[RPBE ΔSCF on r²SCAN+rVV10 geometries] bare Ta(110) surface, surface Ta atom (bonded to 2 H and 10 Ta; level with the adsorbate-free surface's top heavy atom; one of 2 alike) beside reacted AsH3 (split into As (on Ta) and 3 × H (on Ta)), coverage 0.81 per nm² (remark: its lab check passed, but had no case like this; other products may be lower): core-level Ta 4f7/2 binding energy (from the Fermi level, calibrated to one measured line) = 22.00 eV, core-level Ta 4f7/2 binding-energy shift (relative to the substrate's own line) = 0.44 eV
[RPBE ΔSCF on r²SCAN+rVV10 geometries] adsorbate-free cubic-phase TaN(100) with structural distortion, surface Ta atom (bonded to 5 N, and to Cl of the adsorbate; 0.5 Å below the adsorbate-free surface's top heavy atom; one of 4 alike) beside reacted GeCl4 (split into Cl2Ge (on Ta) and 2 × Cl (on Ta)), coverage 0.65 per nm² (remark: its lab check passed, but had no case like this; the thin slab distorts; the surface is metastable, as it has a lower form; the slab is probably too thin, so it may be 0.4 eV off; its calibration, in a metal, may not carry over; other products may be lower): core-level Ta 4f7/2 binding energy (from the Fermi level, calibrated to one measured line) = 23.92 eV